Calculated properties

DFT (PBEsol) gives NiCuAl (Cmcm) (-2.4% biaxial strain in the (010) plane) a D(E) averaged from about 0.2 eV below to about 0.2 eV above E<sub>F</sub> of 0.282 states/eV per atom, a total energy per atom referenced to zero strain of 13.83 meV atom⁻¹ and an avg. in-plane stress (+ = tension) of -8.358 GPa.

DFT (PBEsol) predicts that WNb<sub>6</sub> (C2/m, no. 12) has a D(E) averaged from about 0.2 eV below to about 0.2 eV above E<sub>F</sub> of 1.222 states/eV per atom, a Hill shear modulus of 36.78 GPa, a polycrystalline Young's modulus (Hill) of 103.9 GPa, a ν<sub>H</sub> of 0.412, a polycrystalline longitudinal elastic wave velocity v<sub>l</sub> of 4.904 km s⁻¹ and a polycrystalline shear wave velocity of 1.897 km s⁻¹.

DFT-LDA predicts that NiP (Cmcm) (on the lattice of MoP) has a D(E) averaged from about 0.2 eV below to about 0.2 eV above E<sub>F</sub> of 0.519 states/eV per atom and a mean Fermi velocity ⟨v<sub>F</sub>⟩ of 4.967 10⁵ m/s.

vdW-DF2 predicts that AgTi<sub>4</sub>C<sub>2</sub>Sb (P-6m2, no. 187) has a D(E) averaged from about 0.2 eV below to about 0.2 eV above E<sub>F</sub> of 0.777 states/eV per atom.